First-principles data

crystal, symmetry, method, ΔHf [eV per atom]
LaCrSe2Cl, Cmcm, r²SCAN, -1.72